Crystal & Symmetry & System & Method & Calculated VBM–CBM gap [eV] \\
\hline
Cu₄TiTe₄ & I4̄2m & 4 GPa & WC+SOC & 0.80 \\